| Compound | Symmetry | System | Method | Remark | Result |
|---|---|---|---|---|---|
| zinc-blende ZnSe | F-43m | interstitial H, charge +1, atom: Se with 1 H at 1.48 Å and 3 Zn at 2.53 Å, 1.5 Å from the defect | PBEsol ΔSCF on r²SCAN geometries | such values missed their lab check, which had only other elements | core-level Se 3d binding-energy shift (relative to the perfect crystal) 1.27 eV |
| cubic Sc2O3 | Ia-3 | interstitial Ru | G0W0@r²SCAN + r²SCAN relaxation energies | a lower state may be missing; less sure for a partly filled d or f shell; the host's gap may be too narrow; not converged with the cell's size; not checked against measurements | transition level above valence band (+2/+1) 4.12 eV; transition level above valence band (+1/0) 4.67 eV |
| a Ge dangling bond (backed by three Si) near the interface of SiO2 on relaxed Si0.75Ge0.25(001) | - | 0.5 Å into the Si0.75Ge0.25 from interface 2, total charge 0, reaction: Ge• + HF → Ge-F + H | RPBE | one path at one site in one model; not checked against measurements | energy of the initial state relative to the neutral dangling bond alone and HF in the gas -0.03 eV; energy of the transition state relative to the neutral dangling bond alone and HF in the gas 2.03 eV; energy of the final state relative to the neutral dangling bond alone and HF in the gas 1.78 eV; reaction energy from separated reactants to separated products 1.61 eV |
| hydroxylated α-Al2O3(0001) surface bearing 15.3 bridging OH per nm² | - | reaction O-AlMeCl* + H2O2 → O-AlCl(OMe)* + H2O (oxidant's insertion; following O-H* + AlMe2Cl → O-AlMeCl* + CH4; the grafted Al is bonded to one O and two OH of the surface), slab area 1.37 nm² per cell | r²SCAN+rVV10 | a structure isn't fully relaxed | change in the cell's outward dipole (at the transition state, from the surface before the step) -0.01 e Å |
| amorphous In-Ga-Zn oxide (In:Ga:Zn = 3:2:1) | - | O atom (bonded to 3 In and 1 Zn; 3.88 Å from the defect) at an O vacancy holding one H (charge +1; as H on metal; the missing O was bonded to 2 In and 1 Ga; nearest metals Ga at 1.8 Å, In at 2.2 Å, In at 2.3 Å, In at 3.6 Å and Ga at 3.7 Å) | r²SCAN | such values missed their lab check; a learned potential made the glass | quadrupole coupling C_Q of ¹⁷O 3.73 MHz; field-gradient asymmetry η 0.22 |
| the reaction CH3C(CH2)OH* → CH3C(CH2)O* + H* on Pt(111) | - | - | optB88-vdW//rev-vdW-DF2 | the same calculation in rev-vdW-DF2 missed its lab check | activation barrier from the adsorbed reactant 0.69 eV; energy of the transition state relative to the gas-phase reactant -0.82 eV |
| Ga2O3 with an amorphous structure | - | O atom (of a hydroxyl; neighbours Ga at 1.88 Å (which has 4 O), Ga at 1.96 Å (6 O); H at 0.978 Å; 0.98 Å from the defect) at interstitial H (charge +1; as a hydroxyl; nearest metals Ga at 2.4 Å, Ga at 2.5 Å, Ga at 2.5 Å, Ga at 2.6 Å and Ga at 3.0 Å), convolved with a 1 eV broadening function, energies calibrated on the observed peak of ZnO | LAK with a full core hole on r²SCAN geometries | not checked against measurements; a learned potential made the glass | peak cross-section of the O K-edge absorption (1st of 2 peaks) 1.52 Mb; peak cross-section of the O K-edge absorption (2nd of 2 peaks) 0.98 Mb |
| clean Cu(100) single-crystal surface | - | ordered monolayer of the thiol C6HF5S (R-SH → RS* + ½ H2, R = pentafluorophenyl), molecular coverage 3.16 nm⁻², 2 per periodic cell | rev-vdW-DF2 | this kind of calculation missed its lab check; without the metal adatoms that real thiolates bind; such changes were mostly too negative | change in work function on coating 0.31 eV |
| HBr* dissociation step to Br* + H* on Al3Sc(111), Al/Sc termination, 8.6 Br per nm² precoverage | - | cell cross-section 1.16 nm^2 | r²SCAN+rVV10//rev-vdW-DF2 | the same calculation in rev-vdW-DF2 missed its lab check on clean surfaces' barriers; the barrier may be too low, as DFT didn't follow the whole path | activation barrier from the adsorbed reactant 0.68 eV; reverse activation barrier from the separately adsorbed products 1.44 eV; energy of the transition state relative to the gas-phase reactant 0.45 eV |
| (0001)-oriented LaF3 surface | - | ligand transfer F* + GaCl3 → Cl* + GaFCl2, which hands Cl to a top La atom (originally bonded to 9 F), 1.33 nm^2 surface supercell | transition-state theory on HSE06-D3(BJ)//r²SCAN+rVV10 | r2SCAN+rVV10 missed its lab check on barriers; a higher saddle may lie on the way; a lower path may exist; the products lie above the transition state | log10 of the rate constant of crossing the barrier in s⁻¹ (from the adsorbed state, 150 °C) -1.2; log10 of the rate constant of crossing the barrier in s⁻¹ (from the adsorbed state, 250 °C) 1.4; log10 of the rate constant of crossing the barrier in s⁻¹ (from the adsorbed state, 350 °C) 3.1 |
| gas-phase ligand-exchange reaction CuI + Al(C2H5)3 → Cu(C2H5) + Al(C2H5)2I | - | - | collision-limit rate theory on r²SCAN-D4//ωB97X-D3(BJ) | not checked against measurements; no saddle was found, and the real rate may be far lower; the pair may be trapped as a complex | log10 of an upper bound on the rate constant in cm³ molecule⁻¹ s⁻¹ (100 °C, high-pressure limit) -9.7; log10 of an upper bound on the rate constant in cm³ molecule⁻¹ s⁻¹ (200 °C, high-pressure limit) -9.6; log10 of an upper bound on the rate constant in cm³ molecule⁻¹ s⁻¹ (300 °C, high-pressure limit) -9.6; log10 of an upper bound on the rate constant in cm³ molecule⁻¹ s⁻¹ (400 °C, high-pressure limit) -9.5 |
| gaseous SiMe2(OEt) | - | name: ethoxodimethylsilicon | G0W0@ωB97X-D3(BJ)//ωB97X-D3(BJ) | not checked against measurements | binding energy of occupied level 7 (counted from the highest, with levels of like energy grouped) 13.3 eV; binding energy of occupied level 8 (counted from the highest, with levels of like energy grouped) 13.5 eV; binding energy of occupied level 9 (counted from the highest, with levels of like energy grouped) 13.8 eV; binding energy of occupied level 10 (counted from the highest, with levels of like energy grouped) 14.0 eV; binding energy of occupied level 11 (counted from the highest, with levels of like energy grouped) 14.4 eV; binding energy of occupied level 12 (counted from the highest, with levels of like energy grouped) 14.6 eV |
| single Cl adatom on monolayer MoTe2 | - | - | rev-vdW-DF2 | the same calculation in r2SCAN+rVV10 missed its lab check on barriers | hopping diffusion barrier in the easiest direction 0.025 eV |
| formation of Rh(SiHCl2)(CO)4 from RhH(CO)4 and SiCl2 via gas-phase insertion | - | - | PW6B95-D3(BJ)//ωB97X-D3(BJ) | the same calculation in ωB97M-V missed its lab check on activation energies | activation enthalpy at 298 K (from separated reactants, singlet path) 47.9 kJ/mol |
| hydroxylated monoclinic HfO2(001), with 7.6 bridging OH per nm², after adding 7.6 HF per nm² | - | one impact of a neutral 25 eV Ar atom, incident along the normal, aimed at a point 0.1 Å from the highest Hf atom, on a line that passes 0.70 Å from F at the top and 1.99 Å from H at the top, slab at 0 K, depths below the host's highest atom, negative above it | r²SCAN molecular dynamics | the total energy wasn't well conserved; one trajectory, not a mean | kinetic energy of the projectile (at 78.7 fs) 1.90 eV; kinetic energy of the projectile (at 96.8 fs) 2.54 eV; kinetic energy of the projectile (at 113.6 fs) 2.85 eV; kinetic energy of the projectile (at 145.9 fs) 3.07 eV; kinetic energy of the projectile (at 162.1 fs) 3.07 eV |
| gaseous Ni(vtms)(CO)3 | - | name: tricarbonyl(vinyltrimethylsilane)nickel | binary-encounter-Bethe (BEB) theory on G0W0 levels//ωB97X-D3(BJ) | not checked against measurements | total electron-impact ionization cross section at 8 eV 0.0142 Å²; total electron-impact ionization cross section at 10 eV 0.494 Å²; total electron-impact ionization cross section at 12 eV 1.42 Å²; total electron-impact ionization cross section at 15 eV 3.66 Å²; total electron-impact ionization cross section at 20 eV 9.81 Å²; total electron-impact ionization cross section at 30 eV 19.5 Å² |
| Sr+Hf co-substituted AlN in the zinc blende structure (cation site fractions: Sr 12.5%, Hf 12.5%) | - | no applied stress, one SQS realization with cell contents Al36Sr6Hf6N48 | HSE06 on r²SCAN+rVV10 geometries | not checked against measurements | highest filled level relative to the wurtzite phase's (aligned at the anions) -0.35 eV; lowest empty level relative to the wurtzite phase's (aligned at the anions) -0.21 eV |
| hexagonal GaN | - | Zn–vacancy defect pair (Zn_Ga–V_N), spin magnetic moments of 1 and 0 μB in charge states +1 and 0, respectively | DD-r²SCAN | one charge is never the lowest (negative U) | transition level above valence band (+1/0) 1.13 eV; transition level below conduction band (+1/0) 2.56 eV |
| a-SiO2 with 4.1 OH/nm² | - | reaction O-H* + O-V(NMe2)3* → (O)2V(NMe2)2* + HNMe2 (later ligand exchange; following O-H* + V(NMe2)4 → O-V(NMe2)3* + HNMe2; the grafted V is bonded to one O of the surface), periodic surface cell, 1.45 nm² | HSE06-D3(BJ)//r²SCAN+rVV10 | not checked against measurements; one patch of a glass that a learned potential made | reaction energy (to the separated products) 0.75 eV; reaction energy (to the separated products, at the best site found) 0.48 eV; reaction energy (to the adsorbed products, before desorption) 0.15 eV; desorption energy of the gaseous product 0.60 eV |
| hydrogen interstitial (H_i) in a-In-Hf-Zn-O with In:Hf:Zn = 3:1:2 | - | 145-atom cell, configuration 1 | HSE06 | a learned potential made the glass; the activation energy is too high, to judge by measurements on In-Ga-Zn oxides | long-range migration barrier from the deepest site (charge +1) 1.16 eV |
| In-Ga-Zn oxide (amorphous, 1:3:6 metal atomic ratio) | - | Zn atom (bonded to 4 O; 3.83 Å from the defect) at an O vacancy holding one H (charge +1; as H on metal; the missing O was bonded to 2 Ga and 1 Zn; nearest metals Ga at 1.8 Å, Ga at 1.8 Å, Zn at 2.6 Å, Zn at 3.2 Å and Ga at 3.4 Å) | r²SCAN | such values missed their lab check; a learned potential made the glass | quadrupole coupling C_Q of ⁶⁷Zn 12.0 MHz; field-gradient asymmetry η 0.89 |
| AlNi | No. 221 | randomly distributed F_Ni substitutional defects, concentration 6% on the nickel sublattice, 2.8 per 100 sites overall, frozen ions, orientationally averaged | PBEsol + Kubo-Greenwood | many defects may have changed form on relaxing | residual resistivity 29.2 μΩ cm; residual resistivity per defect concentration 10 μΩ cm per % of sites |
| In-Ga-Zn oxide (amorphous, 2:1:3 metal atomic ratio) | - | In atom (bonded to 5 O; 3.50 Å from the defect) at interstitial H (charge -1; as H on metal; nearest metals Zn at 1.7 Å, Zn at 1.8 Å, Zn at 1.9 Å, Ga at 3.5 Å and In at 3.5 Å) | r²SCAN | such values missed their lab check, which had only other elements; a learned potential made the glass; usually not the lowest form at this charge; includes a lasting rearrangement of the glass | quadrupole coupling C_Q of ¹¹⁵In 137 MHz; field-gradient asymmetry η 0.51 |
| bare tetragonal SrTiO3(001), SrO-ended | - | ordered monolayer of the thiol C10H5F17S (R-SH → RS* + H*, R = 1H,1H,2H,2H-perfluorodecyl, H* on a surface anion), molecular coverage 1.65 nm⁻², 1 per periodic cell | BEEF-vdW on rev-vdW-DF2 geometries | this kind of calculation missed its lab check; such changes were mostly too negative | change in work function on coating (the step in the vacuum level, with no band bending) 0.98 eV |
| In-Ga-Zn oxide (amorphous, 1:2:1 metal atomic ratio) | - | Ga atom (bonded to 4 O at 1.80 to 1.88 Å), quenched sample no. 8, free of defects | HSE06 on r²SCAN geometries | such values missed their lab check; a learned potential made the glass; the sign means little, as η is near 1 | quadrupole coupling C_Q of ⁷¹Ga -20.4 MHz |
| anatase TiO2 with 2 Al for Ti and 1 Mo for Ti in 8 formula units | - | lowest arrangement found, stress-free | r²SCAN+rVV10 | this method missed its lab check; another form of the cell is lower in this method; these methods wrongly put other TiO2 phases below rutile | energy relative to the rutile phase 12.6 meV per formula unit |
| MoSi2 | I4/mmm | cleavage through a sheet of O on Si sites in the (001) plane, C11b structure, 2.44 O per nm² or 1 per 4 primitive cells of the plane, neutral cell, cut between atomic planes 1.33 Å apart, with Si outermost on both sides | r²SCAN | - | rigid separation energy (at a rigid opening of 2.2 Å) 3.871 J/m²; rigid separation energy (rigidly separated, far apart) 4.174 J/m² |
| amorphous gallium-zinc oxide (1:1 Ga:Zn) | - | O atom (bonded to 3 Ga; 2.89 Å from the defect) at an O vacancy holding two H (charge +2; as one H on metal and a hydroxyl; the missing O was bonded to 2 Ga and 1 Zn; nearest metals Zn at 1.7 Å, Ga at 1.8 Å, Ga at 3.0 Å, Ga at 3.1 Å and Ga at 3.6 Å) | LAK on r²SCAN geometries | such values missed their lab check; a learned potential made the glass; includes a lasting rearrangement of the glass | quadrupole coupling C_Q of ¹⁷O 4.89 MHz |
| SiH2CH3 adsorbed on the PF3-precovered Si-terminated CoSi2(111) surface (1.8 PF3/nm²) | - | cell cross-section 1.12 nm^2 | rev-vdW-DF2 | - | net Bader charge on the adsorbate -0.08 e; work function change on adsorption -0.44 eV; highest harmonic wavenumber of the adsorbate 3031 cm-1 |
| Pca2_1 ZrO2 (011) slab in vacuum (8 cation layers) | - | polar axis ∥ c, H2O adsorbed on both sides (3 per side per 38 Å² cell), the positive side losing 1 H⁺ per cell to the negative side | r²SCAN on r²SCAN+rVV10 geometries | not checked against measurements; the bare film is only metastable | energy change from the bare film (per cell, taking up H2O, negative if favorable) -8.788 eV |
| one Zn adatom at the A step of Ir(111), the step with a square microfacet | - | - | transition-state theory on PBEsol with r²SCAN+rVV10's prefactor | the same calculation in r2SCAN+rVV10 missed its lab check on barriers; only a scale, as the barrier is under 3 kT | rate per path of descending the step by a hop (25 °C) 1.5e+11 s⁻¹; rate per path of descending the step by a hop (100 °C) 2.5e+11 s⁻¹; rate per path of descending the step by a hop (250 °C) 4.6e+11 s⁻¹; rate per path of descending the step by a hop (400 °C) 6.4e+11 s⁻¹ |
| amorphous InGaZnO4 of low density (5.24 g/cm³) | - | Zn atom (with a share of the trapped electrons; neighbours O at 1.89 and 1.95 Å; nearest metal Zn at 2.56 Å; 1.77 Å from the defect) at an O vacancy with one H 3.7 Å away (charge -1; as H on metal; the missing O was bonded to 1 In and 2 Zn; the metals nearest to the vacant site are In at 1.7 Å, Zn at 1.8 Å, Zn at 1.9 Å, Zn at 2.5 Å and Zn at 3.2 Å) | LAK ΔSCF on r²SCAN geometries | not checked against measurements; a learned potential made the glass; metals trap two of the electrons, and in HSE06 such forms are almost never as stable as charge +1; without the cell's charged background, about 0.2 eV higher per unit of positive charge | core-level Zn 2p binding-energy shift (relative to its element's mean in the defect-free film) 0.11 eV |